DFT results

Crystal	Case	Method	Remark	Result
AlN	substitutional carbon on the aluminum site, charge +2, Cs symmetry, local vibrational mode: the highest of 3	PBEsol at r2SCAN's lattice	-	harm. freq. 1105 cm^-1
interstitial Mn inside the layer in free-standing monolayer 2H-MoTe2	-	HSE06	such sites, shapes and spins missed their lab check	nearest-neighbour Mn–Mo distance in charge state +1 2.42 Å; Bader charge of the Mn atom in charge state +1 0.50 e; net spin polarization N_↑ − N_↓ in the 0 charge state 3 μB; nearest-neighbour Mn–Mo distance in charge state 0 2.39 Å; Bader charge of the Mn atom in charge state 0 0.48 e; nearest-neighbour Mn–Mo distance in charge state -1 2.43 Å
H/Si(100)-(2×1) at 1 ML coverage (one H on each dimerized Si)	band of the skeletal bend at Si bonded to C, two O and Si (mixed with the motion of the slab's own bonds; the 3rd highest in wavenumber of 3 such; one mode per cell) at the reacting site after the step Si-H* + SiPh(OMe)3 → Si-SiPh(OMe)2* + MeOH, 1.2 nm² per periodic cell	r2SCAN+rVV10	the product may have lower forms; less sure, as it couples to atoms that were held	participation of the named motion in the band 44 %
capacitor stack at 0 V (film: wurtzite Al0.86Sc0.14N (0001), both electrodes: N-terminated WN (0001))	8 cation planes thick, ordered alloy with zigzag chains of the rarer cation, NiAs-type WN strained to fit the film, abrupt single-domain model, at the interface that the polarization points away from	r2SCAN+rVV10	not checked against measurements; an electrode reconstructed	surface density of atomic contacts between the film's nitrogen and the electrode's nitrogen 6.6 per nm²; minimum N–N contact distance across the film/electrode interface 1.43 Å; ⟨d⟩ of N(film)–N(electrode) contacts 1.44 Å; area-normalised count of contacts from film aluminum to electrode nitrogen 3.3 per nm²; smallest interatomic separation between film-side Al and electrode-side N 2.08 Å; mean contact distance d(Al_film–N_electrode) 2.10 Å